Calculated properties

Crystal & Symmetry & Method & Bulk over shear modulus & Longitudinal sound speed [km/s] & Transverse sound speed [km/s] & Mean sound speed [km/s] & Debye temperature [K] & Minimum lattice thermal conductivity [W/(m K)] \\
\hline
triclinic CuMgO7P2 & P-1 & r²SCAN & 1.43 & 6.03 & 3.62 & 4.01 & 532 & 1.5 \\